Simulation summary

compound & system & method & remark & result \\
\hline
Rh(CH$_2$CHCH$_2$)(CO)$_2$* → Rh(CO)$_2$* + CH$_2$CHCH$_2$* on CO/Rh(211) (CO precoverage = 7.5 nm⁻²) & 1.07 nm² cell & harmonic transition-state theory on optB88-vdW//rev-vdW-DF2 & the same calculation in rev-vdW-DF2 missed its lab check on clean surfaces' barriers; the layer rearranges into a higher form than its reference, and a lower one may exist; may be too fast, as any rise to the separated fragments isn't counted & log10(k$_1$/s⁻¹), forward step, T = 200 °C 5.1; log10(k$_1$/s⁻¹), forward step, T = 300 °C 6.5; log10(k$_1$/s⁻¹), forward step, T = 400 °C 7.5; log10 γ (reaction probability per gas-phase collision with the surface, no blocking by the layer, 300 °C) 0.0 \\
elementary step MoO$_2$I$_2$* → MoO$_2$I* + I* on NH-covered Mo(321) with 12.6 preadsorbed NH per nm² & 1.11 nm² cell & harmonic transition-state theory on RPBE//rev-vdW-DF2 & it may split as it lands; may be too fast, as any rise to the separated fragments isn't counted & log10(k$_1$/s⁻¹), forward step, T = 200 °C 8.5; log10(k$_1$/s⁻¹), forward step, T = 300 °C 9.2; log10(k$_1$/s⁻¹), forward step, T = 400 °C 9.8 \\